Q: What does r2SCAN+rVV10 give for monoclinic MgSr2N2 in No. 11?
A: The volume is 19.1 Å³/atom.

Task: estimate the r2SCAN result for monoclinic In2Cu2Se3S in No. 5.
Answer: bulk modulus 64 GPa

Q: What does r2SCAN give for monoclinic GaPt2Ge in No. 11?
A: The volume is 16.2 Å³/atom.

Q: What does r2SCAN give for the (102) surface of Be2GeSiN4 in I-4 (remark: may be polar)?
A: The surface energy is 2.64 J/m2.

Task: estimate the r2SCAN+rVV10 result for orthorhombic Zr2Si3Te in No. 63.
Answer: net magnetic moment 0.00 μB/atom

Q: What does HSE06 give for monoclinic Be2ZnF6 in No. 15?
A: The calculated band gap is 8.42 eV.

Task: estimate the r2SCAN result for tetragonal In8Cd4CuAg4Li3S20 in No. 82.
Answer: calculated band gap 0.38 eV

Q: What does vdW-DF3-opt2 give for rhombohedral Nb4SiS8F3 in No. 160?
A: The formation energy is -1.59 eV/atom.